Computed values

H₂(ads) → 2 H(ads) on mixed-terminated (Si/Ti) Ti₅Si₃(0001) by optB88-vdW//rev-vdW-DF2 (remark: not checked against measurements; the program warned about an electronic state) => reaction energy (each species adsorbed separately) -2.28 eV
otherwise clean, 2×1-reconstructed (001) face of silicon with rebonded steps of type SB, reaction CH3* + H* → CH4(g) (recombinative desorption) at the two atoms of the upper terrace's last dimer (Si-CH3 and Ge-H), periodic surface cell, 4.73 nm² by r2SCAN+rVV10 (remark: not checked against measurements; a structure isn't fully relaxed; other bonds change too; the steps were kept buckled, though a level form with spins is lower in some methods) => reaction energy (to the separated products) 1.35 eV, desorption energy of the gaseous product -0.01 eV
cleavage of hydrogen from surface-bound AlH₂(CH₃), with AlH(CH₃) and H both staying adsorbed, on θ-CuAl₂(001) terminated by aluminum by RPBE//rev-vdW-DF2 (remark: this method puts whole depositions too far uphill) => reaction energy (each species adsorbed separately) 0.15 eV
dissociation of adsorbed NH into adsorbed H and N on Si-terminated CoSi₂(111) by optB88-vdW//rev-vdW-DF2 (remark: not checked against measurements; the surface itself rearranges) => reaction energy (each species adsorbed separately) 0.64 eV
reaction Ru(CH2CHCHCH2)(PhEt)* → Ru(CH2CHCHCH2)* + PhEt* on Ru(10-11), PhEt: ethylbenzene by optB88-vdW//rev-vdW-DF2 (remark: this method puts whole depositions too far uphill) => reaction energy (each species adsorbed separately) -0.35 eV
surface reaction CH₂C(O)CHC(C)O(ads) + O(ads) → CHC(O)CHC(C)O(ads) + OH(ads) on Rh(211) by optB88-vdW//rev-vdW-DF2 (remark: not checked against measurements) => reaction energy (each species adsorbed separately) 0.16 eV
loss of one H atom from adsorbed CH₄ to the Ni(111) surface, leaving CH₃* and H* by optB88-vdW//rev-vdW-DF2 (remark: not checked against measurements) => reaction energy (each species adsorbed separately) 0.02 eV
stepped Si(001)-(2×1) with rebonded SB steps, H-terminated except at the reaction site, reaction Ge2H6(g) → GeH3* + GeH3* (dissociative adsorption) at two neighbouring rebonded atoms at a step's foot (bare Si and bare Si), periodic surface cell, 4.73 nm² by r2SCAN+rVV10 (remark: not checked against measurements; other bonds change too; the product isn't quite the equation's) => reaction energy (from the separated reactants to the product) -1.36 eV
pristine IrO₂(110) surface, etch step XeF2(g) → F (on 1 Ir) + XeF (near the surface, with no covalent bond to it) (XeF2 breaking its Xe-F bond), 1.20 nm^2 surface supercell by r2SCAN+rVV10 (remark: not checked against measurements) => reaction energy (from the separated reactants to the product) -2.87 eV
the reaction MoO2I2* + B* → MoO2I* + BI* on Mo(321) by r2SCAN+rVV10//rev-vdW-DF2 (remark: this method puts whole depositions too far uphill) => reaction energy (each species adsorbed separately) 1.46 eV
clean W(110), reaction [CH3O3S]* + HfCl4 → Cl* + [CH3O3S]HfCl3* at a full inhibitor layer of methanesulfonic acid (bound by MeSO3H → CH3SO3* + ½ H2; 6.1 per nm²), less one molecule per cell,, simulation cell cross-section 1.48 nm² by r2SCAN+rVV10 (remark: not checked against measurements) => reaction energy (from the separated reactants to the adsorbed products) -0.61 eV
amorphous WO₃ surface bearing 4.1 OH groups per square nanometer, a model of the native oxide on W metal, reaction MoF6 → MoF5* + F*, simulation cell cross-section 1.46 nm² by r2SCAN+rVV10 (remark: not checked against measurements; one patch of a glass that a learned potential made) => reaction energy (from the separated reactants to the adsorbed products) -1.07 eV
amorphous Si₃N₄ with surface densities of 4.3 NH₂ and 4.3 NH per nm², reaction N-H* + HfCp(OMe)3 → N-Hf(OMe)3* + CpH (HfCp(OMe)3 = (cyclopentadienyl)trimethoxohafnium), simulation cell cross-section 1.16 nm² by r2SCAN+rVV10 (remark: not checked against measurements; its edge-sharing tetrahedra may be unusually reactive; one patch of a glass that a learned potential made; the slab has a lower form) => reaction energy (from the separated reactants to the adsorbed products) -0.95 eV, reaction energy (from the separated reactants to the separated products) -0.33 eV, desorption energy of the gaseous product 0.62 eV
reaction Ta(CH₃O)* → Ta* + CH₃O* on Si-terminated TaSi₂(101̄2) by r2SCAN+rVV10//rev-vdW-DF2 (remark: this method puts whole depositions too far uphill) => reaction energy (each species adsorbed separately) 1.07 eV
amorphous MoO₃ with 4.1 OH/nm² (model of the native oxide on Mo), reaction Hf(NMe2)4 → Hf(NMe2)3* + NMe2* (Hf(NMe2)4 = tetrakis(dimethylamido)hafnium) at a full inhibitor layer of (dimethylamino)trimethylsilane (bound by SiMe3(NMe2) + H* → SiC3H9* + C2H7N; 2.7 per nm²), simulation cell cross-section 1.46 nm² by HSE06-D3(BJ)//r2SCAN+rVV10 (remark: not checked against measurements; a surface atom is drawn up, over an unknown barrier; one patch of a glass that a learned potential made) => reaction energy (from the separated reactants to the adsorbed products) -0.14 eV
CHCHCCHC* → CHCCCHC* + H* on C49 TiSi₂(021) (Si-terminated, a < c < b setting) by optB88-vdW//rev-vdW-DF2 (remark: not checked against measurements; the surface itself rearranges) => reaction energy (each species adsorbed separately) 0.61 eV
the reaction Si3H8* → SiH3SiH2* + SiH3* on Si-terminated PtSi(011) (axes b < a < c) by RPBE//rev-vdW-DF2 (remark: not checked against measurements) => reaction energy (each species adsorbed separately) -1.52 eV
*MoO₂I → *MoO₂ + *I on Mo₃Si(110) (Si-terminated) by optB88-vdW//rev-vdW-DF2 (remark: this method puts whole depositions too far uphill) => reaction energy (each species adsorbed separately) -0.03 eV
hydroxylated monoclinic HfO₂(1̄11) with terminal OH, bridging OH and H₂O densities of 2.3, 2.3 and 2.3 nm⁻², respectively, etch step *Hf + *OH + HF(g) + NH3(g) → *Hf-F + H2O(g) + NH3(g) (HF turning OH into H2O, with NH3 as the proton's relay), 1.31 nm^2 surface supercell by RPBE//r2SCAN+rVV10 (remark: not checked against measurements; the product is barely a minimum) => reaction energy (from the separated reactants to the adsorbed products, before desorption) -1.08 eV
loss of one H atom from adsorbed CH₃CH₂O to the Co(0001) surface, leaving CH₃CHO* and H* by optB88-vdW//rev-vdW-DF2 (remark: not checked against measurements) => reaction energy (each species adsorbed separately) 0.40 eV
amorphous SiO2 with 4.1 OH per nm², carrying the product of O-H* + Mo(PhEt)2 → O-Mo(PhEt)(PhEt·H)*, reaction Mo(PhEt)(PhEt·H)* + H2 → MoH(PhEt)(PhEt·H)* + H* (with that H on an atom that held the fragment), 1.45 nm² cell by r2SCAN+rVV10 (remark: not checked against measurements; a product has no bond to the surface, and might desorb; a structure isn't fully relaxed; one patch of a glass that a learned potential made; other bonds change too; the precursor's own reaction is doubtful; the slab has a lower form) => reaction energy (from the separated reactants to the adsorbed products) -0.13 eV
pristine TiN(100), reaction Et2S2 → C2H5S* + C2H5S* (Et2S2 = diethyl disulfide), simulation cell cross-section 1.16 nm² by optB88-vdW//r2SCAN+rVV10 (remark: not checked against measurements) => reaction energy (from the separated reactants to the adsorbed products, with the surface annealed) -2.82 eV
amorphous Al₂O₃ with 7.2 OH/nm², reaction O-H* + Hf(NMe2)4 → O-Hf(NMe2)3* + HNMe2 (Hf(NMe2)4 = tetrakis(dimethylamido)hafnium) at a full inhibitor layer of acetic acid (bound by AcOH + OH* → C2H3O2* + H2O; 5.4 per nm²), simulation cell cross-section 1.11 nm² by optB88-vdW//r2SCAN+rVV10 (remark: not checked against measurements; a surface atom is drawn up, over an unknown barrier; one patch of a glass that a learned potential made; the reference layer relaxed to a lower form; the slab has a lower form) => reaction energy (from the separated reactants to the adsorbed products) 0.30 eV, reaction energy (from the separated reactants to the separated products) 0.56 eV
the reaction CH2N* → HCN* + H* on Al/Co-terminated CoAl(110) by RPBE//rev-vdW-DF2 (remark: not checked against measurements) => reaction energy (each species adsorbed separately) -0.25 eV